At the HSE06 level, ScMoO4F in P4/nmm shows a volume of 15 Å³ per atom.

According to HSE06, Re₂Ba₃O₉ in R3̄m has a density of 7.83 g/cm³.

At the r2SCAN level, Li₇O₂ in Pmmn shows a formation energy of -1.3 eV per atom.

According to r2SCAN, MnV₃O in P4/mmm has a shear modulus of 74 GPa and a Young's modulus of 185 GPa.

According to r2SCAN, YSbO4 in P2/c has a density of 6.02 g/cm³ and a cohesive energy of 5.61 eV/atom.

According to r2SCAN, perovskite MgKH₃ has a density of 1.73 g/cm³, an energy above competing phases of -17 meV/atom and a cohesive energy of 2.27 eV/atom.

According to r2SCAN+rVV10, Cu₃AsP in P4₂/nmc has a formation energy of 0.0 eV per atom.

At the r2SCAN level, ScYO₃ in Ibca shows a volume of 13 Å³ per atom.